DFT results

The reaction Si-H + H2S → Si-SH + H2 of one molecule with one Si-H bond in hydrogenated amorphous silicon carbonitride (SiCN:H) with 39% H (modelled as Si36N22C28H54) (at one 1.49 Å bond picked as typical, with the attacked Si bonded to H at 1.49, N at 1.74, N at 1.75 and C at 1.88 Å, and the leaving H to 1 Si) was studied in transition-state theory on r2SCAN+rVV10 (remark: not checked against measurements; the glass is a bond-switching model; no tunnelling or back reaction), where its log10 of the frequency factor in s⁻¹ at 25 °C, zero-point term included equals 14.4, its lg k at 400 °C (rate constant k in s⁻¹, reactant molecule already beside the bond) equals -2.4, its lg r at 400 °C (reaction frequency r per bond in s⁻¹, gas uptake equilibrated at 1 bar) equals -8.7, its log10 of the frequency factor in s⁻¹ at 400 °C, zero-point term included equals 13.6, its lg k at 900 °C (rate constant k in s⁻¹, reactant molecule already beside the bond) equals 4.3 and its lg r at 900 °C (reaction frequency r per bond in s⁻¹, gas uptake equilibrated at 1 bar) equals -2.4. Within transition-state theory on r2SCAN+rVV10, the reaction B-O + HCl → B-Cl + H-O of one molecule with one B-O bond in BPSG dielectric containing three boron and two phosphorus atoms per 14 silicon atoms (represented by Si<sub>28</sub>B<sub>6</sub>P<sub>4</sub>O<sub>75</sub>) (single representative site, bond length 1.38 Å, bond angle 142° at the leaving O, nearest neighbors 3 O for the attacked B and 1 B and 1 P for the leaving O) (remark: not checked against measurements; the glass is a bond-switching model; no tunnelling or back reaction) is found to have a log10 of the frequency factor in s⁻¹ at 900 °C, zero-point term included of 12.2. Within transition-state theory on r2SCAN+rVV10, the reaction Si-CH3 + H2 → Si-H + CH4 of one molecule with one Si-CH3 bond in p-OSG (SiCOH) with 2 CH3 per 3 Si (cell composition Si<sub>27</sub>C<sub>18</sub>O<sub>45</sub>H<sub>54</sub>) (for one representative 1.84 Å Si–C bond, attacked Si coordinated by 3 O and 1 C, leaving C by 3 H and 1 Si, at 111°, 111° and 111° to the breaking bond) (remark: not checked against measurements; the glass is a bond-switching model; other bonds change too; no tunnelling or back reaction) is found to have a log10 of the frequency factor in s⁻¹ at 900 °C, zero-point term included of 9.8. The reaction Si-O + H2 → Si-H + H-O of one molecule with one Si-O bond in OSG network (SiCOH) of composition Si<sub>30</sub>C<sub>10</sub>O<sub>55</sub>H<sub>30</sub> with a third as many CH3 groups as silicon atoms (at one 1.63 Å bond selected for a low product energy, attacked Si coordinated by 3 O and 1 C, leaving O by 2 Si, Si–O–Si angle 145°) was studied in transition-state theory on r2SCAN+rVV10 (remark: not checked against measurements; the glass is a bond-switching model; no tunnelling or back reaction), where its log10 of the frequency factor in s⁻¹ at 25 °C, zero-point term included equals 9.7, its lg k at 400 °C (rate constant k in s⁻¹, reactant molecule already beside the bond) equals -9.9, its lg r at 400 °C (reaction frequency r per bond in s⁻¹, gas uptake equilibrated at 1 bar) equals -13.2, its log10 of the frequency factor in s⁻¹ at 400 °C, zero-point term included equals 9.7, its lg k at 900 °C (rate constant k in s⁻¹, reactant molecule already beside the bond) equals -1.7 and its lg r at 900 °C (reaction frequency r per bond in s⁻¹, gas uptake equilibrated at 1 bar) equals -4.8.